First-principles data

[revTPSS] BiSc2AlO6 (R3): conduction-band effective mass = 0.86 m_e
[r²SCAN] ordered Rb0.5K0.5H2N (Pm), -0.75% uniaxial strain along [100]: conduction-band effective mass = 0.44 m_e